Computed values

Compound  Space group  Case  Method  Remark  Result
PdKCsH4  #119  Sr-for-Cs substitution, 1 of 4 replaced  r2SCAN0  -  theoretical occupied-unoccupied gap 0.000 eV
TaTe4  #15  Sc-for-Ta substitution, 1 of 6 replaced  rev-vdW-DF2  -  theoretical occupied-unoccupied gap 0.000 eV
GaIn5P3As3  #25  -  LDA  -  theoretical occupied-unoccupied gap 0.055 eV
SnGe3Se8  #5  P-for-Se substitution (site 4 of 4), 1 of 24 replaced  CAM-B3LYP  -  theoretical occupied-unoccupied gap 4.197 eV; cell spin magnetic moment 1 μ_B; maximum local spin moment 0.385 μ_B
GaIn6As5Sb2  #8  -  HSE06  -  theoretical occupied-unoccupied gap 0.093 eV
In7GaAs8  Cm  Cd substituting for In (site 4 of 5), 14.3% Cd  rev-vdW-DF2  -  theoretical occupied-unoccupied gap 0.000 eV
In5P3As2  #5  -  AM05  -  theoretical occupied-unoccupied gap 0.185 eV
CsK11Ga12H12  C2/m  close pair  HISS  doubtful  theoretical occupied-unoccupied gap 0.197 eV
AlIn4P4Sb  #8  -  PBEsol+D3(BJ)  -  theoretical occupied-unoccupied gap 0.000 eV
KAsSe2  #9  Cl-for-Se substitution (site 2 of 4), 1 of 16 replaced  HSE06  -  theoretical occupied-unoccupied gap 1.048 eV; cell spin magnetic moment 1 μ_B; maximum local spin moment 0.250 μ_B
PtK2C6N6  #162  Ga-for-C substitution, 1 of 18 replaced  HSE12  -  theoretical occupied-unoccupied gap 3.091 eV; cell spin magnetic moment 1 μ_B; maximum local spin moment 0.658 μ_B
Al2Ga5As2Sb5  #1  neutral Al vacancy (next to 4 Sb), 28-atom host supercell  TASK  -  theoretical occupied-unoccupied gap 0.000 eV
Ga8Se5S3  #156  Ge-for-Ga substitution (site 2 of 8), 1 of 24 replaced  Hartree-Fock  -  theoretical occupied-unoccupied gap 5.061 eV
MoMg3N3  #63  Ge-for-N substitution (site 2 of 2), 1 of 12 replaced  AM05  -  theoretical occupied-unoccupied gap 0.000 eV
orthorhombic SnCd2O4  -  Ru-for-Sn substitution, 1 of 4 replaced  DD-r2SCANH  -  theoretical occupied-unoccupied gap 2.130 eV; cell spin magnetic moment 2 μ_B; maximum local spin moment 1.653 μ_B
ZrMgN2  #62  Cu-for-Mg substitution, 1 of 8 replaced  HSE06  -  theoretical occupied-unoccupied gap 1.873 eV; cell spin magnetic moment 1 μ_B; maximum local spin moment 0.586 μ_B
Cd8SeTe7  #160  Cl-for-Te substitution (site 5 of 7), dopant: Cl, 14.3%  HSE06  doubtful: the moment doesn't fit the electron count, so bands are partly filled on this k-mesh  theoretical occupied-unoccupied gap 0.000 eV; cell spin magnetic moment 0.778 μ_B; maximum local spin moment 0.194 μ_B
CrBaSeO6  #5  neutral interstitial Ne atom, 27-atom host supercell  TASK  -  theoretical occupied-unoccupied gap 0.463 eV
Al2BP2As  #156  Si-for-Al substitution (site 4 of 4), 1 of 16 replaced  LDA  -  theoretical occupied-unoccupied gap 0.000 eV
Ni3PdTiZrHfAs4  #1  neutral Ni vacancy (4-fold site), 33-atom host supercell  r²SCAN  -  theoretical occupied-unoccupied gap 0.000 eV
Al7As6Sb  #160  neutral As vacancy (site 1 of 6), 42-atom host supercell  GGA-PBEsol  -  theoretical occupied-unoccupied gap 0.000 eV
ε-InSe  -  Sc-for-Se substitution (site 2 of 2), 1 of 16 replaced  HSE06  doubtful: the moment doesn't fit the electron count, so bands are partly filled on this k-mesh  theoretical occupied-unoccupied gap 0.000 eV; cell spin magnetic moment 1.5 μ_B; maximum local spin moment 0.652 μ_B
ZrCuScSe4  #74  Cd-for-Sc substitution, 1 of 4 replaced  TM  -  theoretical occupied-unoccupied gap 0.000 eV
PtSn3S7Se  #8  Sb-for-Sn substitution (next to 6 S), 1 of 6 replaced  HSE06  -  theoretical occupied-unoccupied gap 0.000 eV
TaLi7O6  #146  Si-for-Li substitution (site 3 of 3), dopant: Si, 3.57%  DD-r2SCANH  -  theoretical occupied-unoccupied gap 3.447 eV; cell spin magnetic moment 1 μ_B
Al5InSb6  #6  Ti-for-Al substitution (site 3 of 5), 1 of 10 replaced  GGA-PBEsol  -  theoretical occupied-unoccupied gap 0.000 eV
Nb2AsP  #5  C-for-As substitution (site 1 of 3), dopant: C, 12.5%  SG4  -  theoretical occupied-unoccupied gap 0.000 eV
GaIn3Sb4  #121  -  LDA  -  theoretical occupied-unoccupied gap 0.000 eV
Al2Ga5As6Sb  #160  Sn-for-Al substitution (next to 4 As), 1 of 6 replaced  HSE06  -  theoretical occupied-unoccupied gap 0.000 eV
GaIn4BAs6  #1  neutral Ga antisite on the In site (site 1 of 4), 36-atom host supercell  GGA-PBEsol  -  theoretical occupied-unoccupied gap 0.000 eV
Hg3MgS3Se  #160  -  MS0  -  theoretical occupied-unoccupied gap 0.000 eV
Cd3Mg3S4Te2  #156  Sb-for-Te substitution (next to 3 Cd and 1 Mg), 1 of 8 replaced  HSE06  -  theoretical occupied-unoccupied gap 0.000 eV